{"compound": "scandium trialuminide (Al3Sc)", "space_group": "Pm-3m", "system": "L1_2 structure, under hydrostatic tension", "method": "r²SCAN", "triaxial modulus 3B (three times the bulk modulus) [GPa]": 284}